DFT results

Ti<sub>4</sub>SnSb (P-6m2, hexagonal) by DFT-r2SCAN => bulk modulus 118 GPa
Y4N2Te2S (C2/m) by DFT-r2SCAN => bulk modulus 68 GPa
platinum by DFT-r2SCAN => bulk modulus 272 GPa [experiment: bulk modulus 277 GPa (isothermal)]
Y3SbO6 (R-3) by DFT-r2SCAN => bulk modulus 143 GPa
CuTi<sub>4</sub>V<sub>7</sub>O<sub>28</sub> (P1, triclinic) by DFT-r2SCAN => bulk modulus 46 GPa
Y<sub>3</sub>GeO<sub>7</sub> (C222<sub>1</sub>, orthorhombic) by DFT-r2SCAN => bulk modulus 160 GPa
Zr<sub>4</sub>HO (I4<sub>1</sub>md, tetragonal) by DFT-r2SCAN => bulk modulus 129 GPa
Li<sub>7</sub>Ti<sub>7</sub>Nb<sub>5</sub>O<sub>30</sub> (P3, trigonal) by r2SCAN+rVV10 => bulk modulus 123 GPa
La3Mo14O30 (P-1) by DFT-r2SCAN => bulk modulus 212 GPa
BeHgGe<sub>2</sub>P<sub>4</sub> (I-4, tetragonal) by DFT-r2SCAN => bulk modulus 83 GPa
Hf<sub>4</sub>InC<sub>3</sub> (P6<sub>3</sub>/mmc, hexagonal) by DFT-r2SCAN => bulk modulus 174 GPa
Ta<sub>2</sub>Se<sub>2</sub>S (P2<sub>1</sub>/m, monoclinic) by DFT-r2SCAN => bulk modulus 84 GPa
BaMnCuAs<sub>2</sub> (P4/nmm, tetragonal) by DFT-r2SCAN => bulk modulus 55 GPa
SmCoGa<sub>4</sub> (Cmcm, orthorhombic) by DFT-r2SCAN => bulk modulus 96 GPa
calcium hexafluoroplatinate (R-3, rhombohedral) by r2SCAN+rVV10 => bulk modulus 31 GPa
Ni<sub>6</sub>AlSi (Fm-3m, cubic) by DFT-r2SCAN => bulk modulus 221 GPa